When triclinic PbSnGe2Si8 (P1) is calculated with r²SCAN, the mean electron effective mass is 0.23 electron masses.
We ran rVV10 on monoclinic Ga2InAg3S6 (C2/m) and found that its mean electron effective mass is 0.16 electron masses.
When monoclinic LaBaH5 (C2/c) is calculated with r²SCAN, the mean electron effective mass is 1.37 electron masses.
When cubic RhIr3Ti4Sb4 (P-43m) is calculated with r²SCAN, the mean electron effective mass is 0.66 electron masses.
We ran LDA on monoclinic PbSnAg2Br6 (Cm) (remark: doubtful) and found that its mean electron effective mass is 0.56 electron masses.
When trigonal Bi4P2S3 (P-3m1) is calculated with rVV10, the mean electron effective mass is 0.13 electron masses.
We ran r2SCAN+SOC on tetragonal KNa2PS4 (I-42m) and found that its mean electron effective mass is 0.71 electron masses.
When orthorhombic HfCu2BaTe4 (I222) is calculated with PBEsol, the mean electron effective mass is 0.41 electron masses.
When monoclinic Al4N3P (Pm) is calculated with TASK, the mean electron effective mass is 0.29 electron masses.
When orthorhombic Hg2MgSe3 (Cmc21) is calculated with PBEsol (remark: doubtful: the gap is so narrow that the bands may be inverted), the mean electron effective mass is 0.03 electron masses.
When tetragonal ZrSr2Ba4O8 (I4/mmm) is calculated with PBEsol, the mean electron effective mass is 0.62 electron masses.
When trigonal Zr2HfO6 (P-31m) is calculated with PBEsol, the mean electron effective mass is 1.05 electron masses.
When hexagonal WMoTe4 (P-6m2) (superlattice with a 1 + 1 repeat) is calculated with LDA, the mean electron effective mass is 0.77 electron masses.
We ran GLLB-SC on Sr2PdSe (R-3m) and found that its mean electron effective mass is 0.27 electron masses.
When tetragonal Rb2PBr5 (I4mm) is calculated with rMGGAC, the mean electron effective mass is 0.71 electron masses.
We ran LDA on rhombohedral BiLaBa2O6 (R-3) and found that its mean electron effective mass is 0.53 electron masses.
When tetragonal AlY2InN4 (I-4) is calculated with WC, the mean electron effective mass is 0.39 electron masses.
When tetragonal CdCuAgSiS4 (I-4) is calculated with r²SCAN, the mean electron effective mass is 0.21 electron masses.
When monoclinic VCsCl6 (C2/m) is calculated with HSE06 (remark: doubtful), the mean electron effective mass is 2.85 electron masses.
We ran LDA on Ba2CaPbS4 (P2/m) (remark: doubtful) and found that its mean electron effective mass is 0.45 electron masses.
When monoclinic Ga3Cd3Sb3Se2S (Cm) is calculated with HISS, the mean electron effective mass is 0.11 electron masses.
When rhombohedral Zn2Cd2Be3Se7 (R3m) is calculated with PBEsol, the mean electron effective mass is 0.14 electron masses.
When triclinic Si2MoWO10 (P-1) is calculated with r²SCAN (remark: doubtful), the mean electron effective mass is 1.14 electron masses.
When Be2SnSiAs4 (I-4) is calculated with vdW-DF-cx, the mean electron effective mass is 0.29 electron masses.